Calculated properties

Task: estimate the DFT (r2SCAN) result for the tetragonal Zr<sub>4</sub>PtSi (1 0 1) surface (P4/mcc) (slab thickness = 4.2 Å).
Answer: surface energy 1.86 J/m2

Task: estimate the PET-OMat-S (machine-learned potential) result for the orthorhombic BaSr<sub>2</sub>Zn<sub>4</sub> (1 0 0) surface (Immm) (slab thickness = 8.8 Å).
Answer: surface energy 0.41 J/m2

Q: What does DFT-LDA give for the tetragonal MgLaAgSi<sub>2</sub> (1 0 0) surface (I-4m2) (slab thickness = 6.4 Å) (remark: doubtful: it includes the strain energy of another functional's geometry)?
A: The surface energy is 1.37 J/m2.

Q: What does DFT-LDA give for the (010) surface of Ga3AlSeTe5 (Cm) (6.2 Å film) (remark: doubtful: it includes the strain energy of another functional's geometry)?
A: The surface energy is 0.46 J/m2.